Calculated properties

Ca-Mg-Zr compound CaMg4Zr (P-6m2); MACE-MPA-0 (machine-learned potential); Hill-averaged shear modulus G_H: 18.78 GPa; E_Hill: 48.77 GPa; elastic constant C11: 80.72 GPa; elastic constant C12: 26.77 GPa; elastic constant C13: 24.27 GPa; elastic constant C33: 56.44 GPa
Mg2SnSiN4 (I-4), +1% biaxial strain in the (001) plane; PET-OMAD-S (machine-learned potential); volume: 12 Å3/atom